Calculated properties

DFT (r2SCAN) gives Y2MnCuC [P4/mmm] a mean Bader effective charge Q_B of Y of 1.66 e, a mean Bader effective charge Q_B of Mn of 0.22 e, a mean Bader effective charge Q_B of Cu of -1.49 e and a mean Bader effective charge Q_B of C of -2.04 e.
DFT (r2SCAN) predicts that trigonal SrPtPuO6 [P-31c] has an average volume per atom of 15.0 Å³ per atom.
DFT (r2SCAN) gives Ca2Pt2ZnAl [Ibam] a mean Bader effective charge Q_B of Ca of 1.39 e, a mean Bader effective charge Q_B of Pt of -2.44 e, a mean Bader effective charge Q_B of Zn of 0.26 e and a mean Bader effective charge Q_B of Al of 1.85 e.
DFT (r2SCAN) gives Cs4ThMo4O16 [P2/c] a Cs 5p electron count per atom (filled states) of 5.9, a band center ε_5p − E_VBM of occupied Cs states of -5.75 eV, a Th 6d electron count per atom (filled states) of 1.3, a band center ε_6d − E_VBM of occupied Th states of -3.16 eV, a Th 5f electron count per atom (filled states) of 0.6 and a band center ε_5f − E_VBM of occupied Th states of -1.92 eV.
DFT (r2SCAN) predicts that tetragonal WPt3Cu2 [P4/mmm] has an incompressibility of 236 GPa.
DFT (r2SCAN) gives trigonal NaTlHfF6 [P-31c] a Tl 6s electron count per atom (filled states) of 1.9, a band center ε_6s − E_VBM of occupied Tl states of -1.25 eV, a Tl 6p electron count per atom (filled states) of 0.3, a band center ε_6p − E_VBM of occupied Tl states of -2.99 eV, a Hf 5d electron count per atom (filled states) of 1.5 and a band center ε_5d − E_VBM of occupied Hf states of -3.64 eV.
DFT (r2SCAN) gives MgZr4Zn5 [P4/mmm] an ε_2^inter(3 eV) of 15 and an ε_2^inter(5 eV) of 7.4.
DFT (r2SCAN) predicts that tetragonal SrNiSiN [P4/nmm] has a Ni 3d electron count per atom (filled states) of 8.9, an occupied Ni 3d band centre relative to E_F of -2.48 eV, a Si 3p electron count per atom (filled states) of 2.6, an occupied Si 3p band centre relative to E_F of -4.02 eV, a N 2p electron count per atom (filled states) of 4.6 and an occupied N 2p band centre relative to E_F of -3.03 eV.
DFT (r2SCAN) predicts that trigonal CsCeCu2As2 [P-3m1] has a site-projected magnetic moment of Ce of 0.95 μ_B.
r2SCAN+rVV10 gives triclinic C10H10Cl2N6O [P-1] an energy above the convex hull of 357 meV per atom, a cohesion energy of 4.70 eV atom⁻¹ and a mass density of 1.68 g/cm³.
DFT (r2SCAN) predicts that tetragonal CoRhGa2 [P4/mmm] has a Drude plasma energy ħΩ_p of 4.09 eV, a square root of the mean-square Fermi velocity of 4.72 ×10⁵ m/s, a ρλ of 16.9 ×10⁻¹⁶ Ω m², a minimum plasma frequency of 4.03 eV, a maximum plasma energy ħω_p of 4.20 eV and a ρλ along the most favorable axis of 15.4 ×10⁻¹⁶ Ω m².
r2SCAN+rVV10 gives rhombohedral Hg5Te4Se [R3m] an incompressibility of 45 GPa.
DFT (r2SCAN) predicts that cubic Li2IrIn [F-43m] has an iridium 5d density of states at the Fermi energy per eV per iridium atom of 0.46, an indium 5s density of states at the Fermi energy per eV per indium atom of 0.056 and an indium 5p density of states at the Fermi energy per eV per indium atom of 0.43.
r2SCAN+rVV10 predicts that monoclinic La6PtTe5 [C2/m] has a Te 5s electron count per atom (filled states) of 1.6, an occupied Te 5s band centre relative to E_F of -11.97 eV, a Te 5p electron count per atom (filled states) of 4.4 and an occupied Te 5p band centre relative to E_F of -3.68 eV.
DFT (r2SCAN) predicts that tetragonal SrAg2Zn2 [I4/mmm] has an avg. Bader vol. (Sr) of 19.9 Å3, an avg. Bader vol. (Ag) of 24.5 Å3 and an avg. Bader vol. (Zn) of 19.6 Å3.
hybrid DFT (HSE06) gives cubic CsNi2F6 [Fd-3m] a calculated E_g of 0.00 eV.
DFT (r2SCAN) gives monoclinic BaAuH2 [P2_1/c] a V_zz(Ba) of -4.28 ×10²¹ V/m², a η of the EFG at Ba of 0.82, a magnitude of C_Q(Ba) of 24.4 MHz and a highest Ba NQR frequency of 13.5 MHz.
r2SCAN+rVV10 predicts that trigonal In2HfF6 [P-3m1] (remark: elastically unstable) has an elastic constant C11 of 23.7 GPa, an elastic constant C12 of 26.5 GPa, an elastic constant C13 of 6.5 GPa, an elastic constant C33 of 17.9 GPa, an elastic constant C44 of 22.2 GPa and an elastic constant C14 of -3.4 GPa.
r2SCAN+rVV10 predicts that monoclinic ZnN2H4Te [P2_1] (remark: elastically unstable) has an elastic constant C44 of -1.1 GPa, an elastic constant C55 of 12.0 GPa, an elastic constant C66 of 11.8 GPa, an elastic constant C15 of -1.6 GPa, an elastic constant C25 of -0.7 GPa and an elastic constant C35 of -1.4 GPa.
DFT (r2SCAN) predicts that tetragonal V2FeRu [P4/mmm] has a ρ × λ (worst axis) of 9.33 ×10⁻¹⁶ Ω m² and a transport spin polarization P_t of 6 %.
r2SCAN+U+rVV10 gives trigonal Cr3SeI6Br [P3m1] a magnitude of m_s(Cr) with SOC of 3.12 μ_B, a magnitude of m_s(Se) with SOC of 0.28 μ_B and a spin contribution to the total magnetic moment with SOC of 9.05 μB per formula unit.
r2SCAN+U+rVV10 gives trigonal NbVCl6 [P-31m] a minimum niobium–chlorine bond distance d_min of 2.42 Å and a minimum vanadium–chlorine bond distance d_min of 2.47 Å.
r2SCAN+U predicts that orthorhombic Sr4Ti4O11 [Pmm2] has a d ln μ/d ln V of the magnetic moment μ of 0.96 and a bulk modulus (K) of 158 GPa.
DFT (r2SCAN) predicts that tetragonal SrYIn2 [P4/mmm] has a bandwidth of hyperbolic dispersion of 0.00 eV and an interband ε_2 averaged over 800–2500 nm of 23.